DFT results

IIrTe (space group C2/m, no. 12) by r2SCAN+D4 -> volumetric mass density 8.73 g cm⁻³, signed distance to the hull of all other phases (positive above) 39 meV/atom
CsFe2As2 (space group I4/mmm) by r²SCAN -> volumetric mass density 5.39 g cm⁻³, cohesive energy per atom 3.56 eV atom⁻¹
CsF$_6$Mo$_2$Rb (space group F$\bar{4}$3m, no. 216) by r2SCAN+U -> formation energy -2.5 eV atom⁻¹
B$_4$CoFe$_3$Y (space group P2$_1$/m, no. 11), nonmagnetic calculation by r²SCAN -> theoretical VBM–CBM gap 0.0 eV
N$_3$TaZr (space group P6$_3$mc, no. 186) by r²SCAN -> magnetization M 0.0 μB per atom
Ba$_3$Bi$_2$Lu$_2$O$_{12}$Sr (space group P$\bar{4}$m2, no. 115) by r²SCAN -> formation energy -2.7 eV atom⁻¹
Mn2CuBe3 (space group P63/mmc) by r²SCAN -> bulk modulus B$_0$ 116 GPa
F$_4$MnPd (space group Pmn2$_1$, no. 31), element: Pd by r2SCAN+U+V (U and V by linear response) -> maximum local magnetic moment (r2SCAN+U+V) 4.24 Bohr magnetons
Ba$_2$S$_2$SnTe (space group Cm, no. 8) by r2SCAN+rVV10 -> first-stage gravimetric sulfur release capacity 5.5 %
KSbSr (space group Pnma, no. 62) by r2SCANh -> magnetization M 0.0 μB per atom
Cs3AlO3 (space group P21/c), gap: G0W0, wavelength: 589, thickness: 500 by r2SCAN with independent particles and G0W0's gap, at long wavelengths -> index of refraction n(λ → ∞) at the independent-particle level 1.72, independent-particle birefringence Δn in the long-wavelength limit 0.011
Hf$_3$Ni$_2$ (space group P4/mbm, no. 127) by r²SCAN -> volume 17 Å3/atom
Cl$_4$KTl$_3$ (space group Im$\bar{3}$m, no. 229) by r2SCAN+rVV10 -> magnetization M 0.0 μB per atom
Ti2ReNi (space group Fm-3m), (111) surface by r²SCAN -> surface formation energy 2.5 J/m^2
lanthanum metaborate (LaB$_3$O$_6$) (space group P2$_1$, no. 4) by PBE -> theoretical lowest direct bandgap 4.49 eV
Na$_2$PbS$_2$ (space group Pbcn, no. 60) by r2SCAN+rVV10 -> magnetization M 0.0 μB per atom
Ag$_3$BiS$_3$ (space group R3m, no. 160) by r2SCAN+D4 -> volume 21 Å3/atom
Cs$_3$NiO$_4$ (space group P$\bar{1}$, no. 2) by r2SCAN+U (remark: the magnetic order is undecided) -> maximum local magnetic moment 0.81 Bohr magnetons, volume magnetization μ$_{0M}$ 0.06 T, energy of the lowest non-ferromagnetic order relative to the ferromagnetic state 0.0 meV per magnetic atom
F$_6$FePd (space group R$\bar{3}$, no. 148) by r²SCAN -> volume 13 Å3/atom
lithium hexafluoroferrate (Li$_3$FeF$_6$) (space group C2, no. 5) by r2SCAN+U (remark: the magnetic order is undecided) -> maximum local magnetic moment 4.08 Bohr magnetons, volume magnetization μ$_{0M}$ 0.00 T, energy of the lowest non-ferromagnetic order relative to the ferromagnetic state -0.4 meV per magnetic atom
Co$_4$O$_5$ (space group P$\bar{1}$, no. 2) by r2SCAN linear response -> linear-response Curie–Weiss temperature Θ$_{CW}$ -649 K
Cr$_2$F$_6$Li (space group R3, no. 146) by PBE -> volume 12 Å3/atom
F$_7$FeMnNa (space group C2/c, no. 15) by r2SCAN+U -> magnetization M 0.0 μB per atom
PaTe$_4$Tl$_3$ (space group I$\bar{4}$3m, no. 217) by r2SCAN+rVV10 -> volume 35 Å3/atom